DFT results

a-Si$_{3}$N$_{4}$ (F: 4.3 nm⁻², NH: 4.3 nm⁻²), (dimethylamino)trimethylsilane adsorbed, slab cell with a surface area of 1.16 nm²
functional: r2SCAN+rVV10
remark: not checked against measurements; one patch of a glass that a learned potential made; the slab has a lower form
ΔE$_{ads}$ for the molecularly adsorbed state (negative = stable): -0.76 eV

amorphous Al2O3 with 7.2 OH per nm², MoO2Cl2 adsorbed on a full inhibitor layer of ethanol (bound by EtOH + OH* → C2H5O* + H2O; 5.4 per nm²), 1.11 nm² cell
functional: optB88-vdW//r2SCAN+rVV10
remark: not checked against measurements; one patch of a glass that a learned potential made; the slab has a lower form
ΔE$_{ads}$ for the molecularly adsorbed state (negative = stable): -0.91 eV

amorphous SiO2 with 4.1 OH per nm², H2O adsorbed on a full inhibitor layer of acetic acid (bound by AcOH + OH* → C2H3O2* + H2O; 3.4 per nm²), 1.45 nm² cell
functional: r2SCAN+rVV10
remark: this method missed its lab check on layers' densities and losses; one patch of a glass that a learned potential made; the slab has a lower form
ΔE$_{ads}$ for the molecularly adsorbed state (negative = stable): -0.62 eV

bare Cu(100), (dimethylamino)trimethylsilane adsorbed, 1.01 nm² cell
functional: RPBE//r2SCAN+rVV10
remark: not checked against measurements
ΔE$_{ads}$ for the molecularly adsorbed state (negative = stable): 0.67 eV